{"formula": "(100) ScAlTa2O8 surface", "sg": "Cmmm, orthorhombic", "case": "9.7 Å film", "xc": "PBEsol", "electron affinity (EA) [eV]": 6.1}
{"formula": "(001) K2NaNbSe4 surface", "sg": "I-42m, tetragonal", "case": "10.9 Å film", "xc": "HSE06", "electron affinity (EA) [eV]": 3.6}